First-principles data

We ran PET-OMat-S (machine-learned potential) on intermetallic Hf2Co2Au (P4/mbm) and found that its lowest optical phonon frequency at Γ (imaginary shown as negative) is 69.66 cm⁻¹.

When In3AsS3 (Cm) ((010) biaxial strain, ε = -2.25%) is calculated with PBEsol, the computed band gap is 0.40 eV.

We ran r2SCAN+rVV10+SOC on intermetallic Ru4CoIr7 (C2) ([010] axis strained uniaxially by -3.6%) and found that its computed band gap is 0.00 eV.

We ran r2SCAN on AlVNb2O8 (Cm) (spins alternating (110) planes) and found that its computed band gap is 0.97 eV.

We ran GAM on Cr2TaNbC4 (R3m) (R3m order with 30% unlike pairs) (remark: doubtful: it includes the strain energy of another functional's geometry) and found that its configurational energy relative to the ordered R-3m structure containing 40% unlike pairs is 4.199 meV per atom.

We ran PBEsol on MnAu6Ag2 (C2/m) (+2.4% biaxial strain in the (100) plane) and found that its average DOS within approximately ±0.2 eV of the Fermi level is 0.317 states/eV per atom, its spin polarization P close to the Fermi level is -7.79 %, its maximum local spin moment is 4.088 Bohr magnetons, its E(ε) − E(0) is 11.00 meV per atom and its direction-averaged in-plane stress σip (positive for tension) is 4.422 GPa.

We ran r2SCAN on Mg2Ta2O7 (C2/m) and found that its mean atomic volume is 13.5 Å³ per atom.

When intermetallic CoAu2Sn2 (P3m1) is calculated with PBEsol, the lowest optical phonon frequency at Γ (imaginary shown as negative) is 64.72 cm⁻¹.

We ran evGW0@r2SCAN on potassium yttrium selenide (KYSe2) (R-3m) and found that its computed direct band gap is 4.497 eV.

When intermetallic Mn6GaSn (P4/mmm) is calculated with MACE-MPA-0 (machine-learned potential) (remark: not the ground state), the lowest optical phonon frequency at Γ (imaginary shown as negative) is 100.5 cm⁻¹.

We ran PBEsol on Mg2GaBiO6 (R3) and found that its elastic modulus C13 is 93.14 GPa, its elastic modulus C33 is 248.2 GPa, its elastic modulus C44 is 77.19 GPa, its isotropic Poisson ratio (VRH) is 0.281, its longitudinal sound velocity vl (polycrystalline) is 6.393 km s⁻¹ and its transverse elastic wave velocity in the polycrystal is 3.527 km s⁻¹.

We ran r2SCAN+rVV10 on Li2GeCl4 (I4/mmm) and found that its mean atomic volume is 24.6 Å³ per atom.